With PBE, we obtain for Rb3CuO2 (rubidium copper oxide) (space group #167) (+2.25% shear strain between [0001] and [11-20]) (remark: doubtful) a σ_shear of 0.207 GPa.